Computed values

SnGeP2 (space group I-42d)
functional: PET-MAD-S 1.6 (machine-learned potential)
lowest q = 0 optical phonon frequency ν_opt (minus sign if imaginary): 43.11 cm^-1